Task: estimate the HSEsol+SOC result for Ge2 Hf1 Ta2 in P4/mbm.
Answer: calculated band gap 0.00 eV

Q: What does HSE06+D3 give for C13H12N2O2 in P-1 ((001)-plane biaxial strain: +1.6%)?
A: The calculated band gap is 3.61 eV.

Q: What does DFT-PBEsol give for Ag6 Ni1 in R-3m?
A: The formation energy is 0.14 eV/atom.

Q: What does DFT-PBEsol give for Al2 Mn1 Rh3 in P4/mmm (remark: not the ground state; doubtful)?
A: The magnetocrystalline anisotropy (positive for an easy axis) is 0.020 meV/atom and the magnetocrystalline anisotropy per volume (positive for an easy axis) is 0.240 MJ/m³.